formula & space group & method & density of states within about 0.2 eV of the Fermi level [states/eV per atom] & mean Fermi velocity [10⁵ m/s] \\
\hline
VNbCB & P3m1 & DFT-PBE & 0.455 & 5.312 \\